Simulation summary

formula & system & method & remark & result \\
\hline
cyclo[CCH$_{2}$CH$_{2}$CHCHCH$_{2}$CH$_{2}$CH]* → cyclo[CCCH$_{2}$CH$_{2}$CHCHCH$_{2}$CH$_{2}$]* + H* on Ru(0001) & - & harmonic transition-state theory on optB88-vdW//rev-vdW-DF2 & the same calculation in rev-vdW-DF2 missed its lab check on barriers & log₁₀ of the forward rate constant k$_{f}$ (s⁻¹) at 200 °C 13.0; log₁₀ of the forward rate constant k$_{f}$ (s⁻¹) at 300 °C 13.1; log₁₀ of the forward rate constant k$_{f}$ (s⁻¹) at 400 °C 13.1; 300 °C reverse rate constant per site at unit coverages, log10(k/s⁻¹) 7.4 \\
H atom transfer from adsorbed (CH$_{3}$)$_{3}$CNH to the Si-terminated TaSi$_{2}$(10$\bar{1}$2) surface, leaving (CH$_{3}$)$_{3}$CN* & - & harmonic transition-state theory on r²SCAN+rVV10//rev-vdW-DF2 & the same calculation in rev-vdW-DF2 missed its lab check on barriers & log₁₀ of the forward rate constant k$_{f}$ (s⁻¹) at 200 °C 1.2; log₁₀ of the forward rate constant k$_{f}$ (s⁻¹) at 300 °C 3.4; log₁₀ of the forward rate constant k$_{f}$ (s⁻¹) at 400 °C 4.9; 300 °C reverse rate constant per site at unit coverages, log10(k/s⁻¹) 3.1 \\
ring cleavage of surface-bound cyclo[C(CH$_{2}$CH$_{3}$)(O)CHCHCHCHCH] to give the open-chain species CH$_{3}$CH$_{2}$C(O)CHCHCHCHCH* on Mo(110) & - & harmonic transition-state theory on RPBE//rev-vdW-DF2 & - & log₁₀ of the forward rate constant k$_{f}$ (s⁻¹) at 200 °C 8.1; log₁₀ of the forward rate constant k$_{f}$ (s⁻¹) at 300 °C 9.0; log₁₀ of the forward rate constant k$_{f}$ (s⁻¹) at 400 °C 9.6; log10(k_−1/s⁻¹), reverse step, T = 300 °C 3.8 \\
CH$_{3}$CH$_{2}$CH$_{2}$CH$_{3}$* → CH$_{3}$CH$_{2}$CH$_{2}$CH$_{2}$* + H* on the Si-terminated tetragonal WSi$_{2}$(112) surface & - & harmonic transition-state theory on optB88-vdW//rev-vdW-DF2 & the same calculation in rev-vdW-DF2 missed its lab check on barriers & log₁₀ of the forward rate constant k$_{f}$ (s⁻¹) at 200 °C -2.3; log₁₀ of the forward rate constant k$_{f}$ (s⁻¹) at 300 °C 0.1; log₁₀ of the forward rate constant k$_{f}$ (s⁻¹) at 400 °C 1.8; 300 °C reverse rate constant per site at unit coverages, log10(k/s⁻¹) -6.6; log10 of the reaction probability per incident gas molecule at 300 °C -11.3 \\
the reaction CH2C* → CHC* + H* on Rh(211) & - & harmonic transition-state theory on rev-vdW-DF2 & this method missed its lab check on barriers & log₁₀ of the forward rate constant k$_{f}$ (s⁻¹) at 200 °C 10.9; log₁₀ of the forward rate constant k$_{f}$ (s⁻¹) at 300 °C 11.2; log₁₀ of the forward rate constant k$_{f}$ (s⁻¹) at 400 °C 11.5; 300 °C reverse rate constant per site at unit coverages, log10(k/s⁻¹) 6.0 \\
decomposition of adsorbed Sc(CH$_{3}$)Br$_{2}$ to adsorbed ScBr$_{2}$ and adsorbed CH$_{3}$ on Al/Sc-terminated Al$_{3}$Sc(111) & - & harmonic transition-state theory on optB88-vdW//rev-vdW-DF2 & the same calculation in rev-vdW-DF2 missed its lab check on barriers & log₁₀ of the forward rate constant k$_{f}$ (s⁻¹) at 200 °C 6.3; log₁₀ of the forward rate constant k$_{f}$ (s⁻¹) at 300 °C 7.5; log₁₀ of the forward rate constant k$_{f}$ (s⁻¹) at 400 °C 8.3; 300 °C reverse rate constant per site at unit coverages, log10(k/s⁻¹) 9.3 \\
the reaction SiH2N(C(CH3)(NCH3))(CH3)* → Me-amd* + SiH2* on Ir(111) & Me-amd: N,N'-dimethylacetamidinate & harmonic transition-state theory on RPBE//rev-vdW-DF2 & - & log₁₀ of the forward rate constant k$_{f}$ (s⁻¹) at 200 °C 4.7; log₁₀ of the forward rate constant k$_{f}$ (s⁻¹) at 300 °C 6.2; log₁₀ of the forward rate constant k$_{f}$ (s⁻¹) at 400 °C 7.3; 300 °C reverse rate constant per site at unit coverages, log10(k/s⁻¹) -1.8 \\
surface reaction MoF$_{2}$(ads) + H(ads) → MoF(ads) + HF(ads) on Si-terminated hexagonal MoSi$_{2}$(10$\bar{1}$1) & - & harmonic transition-state theory on optB88-vdW//rev-vdW-DF2 & the same calculation in rev-vdW-DF2 missed its lab check on barriers; the saddle is only one stage's, and another may be higher; DFT didn't follow the whole path & common logarithm of the rate constant of the forward reaction in s⁻¹ per site, at 200 °C and unit coverages -1.4; common logarithm of the rate constant of the forward reaction in s⁻¹ per site, at 300 °C and unit coverages 1.3; common logarithm of the rate constant of the forward reaction in s⁻¹ per site, at 400 °C and unit coverages 3.2; 300 °C reverse rate constant per site at unit coverages, log10(k/s⁻¹) 8.7 \\